Calculated properties

## rhombohedral Cs₂Na₂HgSb₂ (space group R3̄m)
PBEsol results
remark: doubtful
static εr: 9.4

## monoclinic BaN₂ (space group C2/c)
r²SCAN results
remark: without LO-TO splitting
maximum zone-center phonon frequency (no LO-TO splitting): 1636 1/cm